Computed values

lithium bromide in P4_2/mnm, Se substituting for Br, 1 of 16 replaced by PBEsol => total spin moment ms of the cell 0.998 μ_B, maximum spin magnetic moment on a single atom 0.487 μ_B
Gd3YO6 in R-3, N substituting for O (site 2 of 2), x_N = 8.33% by PBEsol => total spin moment ms of the cell 43 μ_B, maximum spin magnetic moment on a single atom 6.863 μ_B
pyrite-type tin dioxide, Mo substituting for Sn, x_Mo = 6.25% by AM05 (remark: doubtful: the moment doesn't fit the electron count, so bands are partly filled on this k-mesh) => total spin moment ms of the cell 1.037 μ_B, maximum spin magnetic moment on a single atom 0.752 μ_B
InAl3P2As2 in P-4m2, Si substituting for Al (next to 2 As and 2 P), 1 of 12 replaced by PBEsol (remark: doubtful) => total spin moment ms of the cell 0.322 μ_B, maximum spin magnetic moment on a single atom 0.040 μ_B
Na2CdGeSe4 in I-4, neutral Na on the Cd site, 32-atom supercell by SCAN+rVV10 => total spin moment ms of the cell 1 μ_B, maximum spin magnetic moment on a single atom 0.067 μ_B
K3BP2 in C2/c, Se substituting for P, 1 of 8 replaced by r2SCAN+D4 => total spin moment ms of the cell 1 μ_B, maximum spin magnetic moment on a single atom 0.227 μ_B
tetragonal strontium hafnate in I4/mcm, Y substituting for Hf, 1 of 6 replaced by PBEsol => total spin moment ms of the cell 1 μ_B
monoclinic barium carbonate, neutral Cu in an interstitial position, 40-atom supercell by PBEsol => total spin moment ms of the cell 1 μ_B, maximum spin magnetic moment on a single atom 0.297 μ_B
chalcopyrite copper gallium diselenide in I-42d, Ni substituting for Ga, 1 of 10 replaced by PBEsol (remark: doubtful: the moment doesn't fit the electron count, so bands are partly filled on this k-mesh) => total spin moment ms of the cell 2.15 μ_B, maximum spin magnetic moment on a single atom 0.940 μ_B
LaTaO4 in Cmc21, Rh substituting for Ta, 25% Rh by r2SCAN+rVV10 => total spin moment ms of the cell 2 μ_B, maximum spin magnetic moment on a single atom 0.948 μ_B
MgH6Cu3O6Cl2 in P-3m1, neutral Li interstitial, 36-atom cell by N12 => total spin moment ms of the cell 4.997 μ_B, maximum spin magnetic moment on a single atom 0.558 μ_B
Cd2MnSbO6 in C2/m, Bi substituting for Cd, 1 in 8 by r2SCAN+rVV10 (remark: not the ground state) => total spin moment ms of the cell 17 μ_B, maximum spin magnetic moment on a single atom 3.806 μ_B
ordered La2S0.5Se2.5 in Immm, neutral vacant La site (next to 6 Se), 30-atom supercell by r2SCAN (remark: doubtful: the moment doesn't fit the electron count, so bands are partly filled on this k-mesh) => total spin moment ms of the cell 0.667 μ_B, maximum spin magnetic moment on a single atom 0.072 μ_B
ordered CdS0.6Se0.4 in Cm, P substituting for S (site 1 of 2), 1 of 9 replaced by PBEsol (remark: doubtful) => total spin moment ms of the cell 0.166 μ_B, maximum spin magnetic moment on a single atom 0.040 μ_B
ordered Sn0.25Ge0.75O2 in C2, Sb substituting for Ge (site 2 of 2), 1 of 6 replaced by MN15-L => total spin moment ms of the cell 1 μ_B, maximum spin magnetic moment on a single atom 0.237 μ_B
MgMn2Rh3 in P4/mmm, Cd substituting for Mg, 1 of 4 replaced by PBEsol (remark: doubtful) => total spin moment ms of the cell 29.93 μ_B
RaSr3S4 in Cmmm, neutral vacant Sr site (site 1 of 2), 32-atom supercell by r2SCAN+D4 => total spin moment ms of the cell 2 μ_B, maximum spin magnetic moment on a single atom 0.326 μ_B
HfGeSiN4 in I2_12_12_1, neutral vacant Ge site, 28-atom supercell by PBEsol (remark: doubtful: the cell, or its vacuum, may be too small for this result) => total spin moment ms of the cell 1.99 μ_B, maximum spin magnetic moment on a single atom 0.362 μ_B
TiSi3O8 in P3, B substituting for Si (site 2 of 3), 1 of 9 replaced by WC => total spin moment ms of the cell 1 μ_B, maximum spin magnetic moment on a single atom 0.211 μ_B
ilmenite-type LiNbO3 in R-3, K substituting for Nb, 1 in 8 by WC => total spin moment ms of the cell 2 μ_B, maximum spin magnetic moment on a single atom 0.388 μ_B
YHBrI, neutral vacant H site in a sheet, 36-atom supercell by vdW-DF2 => total spin moment ms of the cell 1 μ_B
ZrSn4S4Se6 in P3m1, P substituting for Se (site 4 of 6), 1 of 18 replaced by rVV10 (remark: doubtful) => total spin moment ms of the cell 0.995 μ_B, maximum spin magnetic moment on a single atom 0.199 μ_B
InGa3As2Sb2 in C2, Ti substituting for In, 1 in 4 by mBEEF => total spin moment ms of the cell 1 μ_B, maximum spin magnetic moment on a single atom 0.994 μ_B
lithium cuprate in C2/m, N substituting for O, 1 of 12 replaced by r2SCAN => total spin moment ms of the cell 5 μ_B, maximum spin magnetic moment on a single atom 0.641 μ_B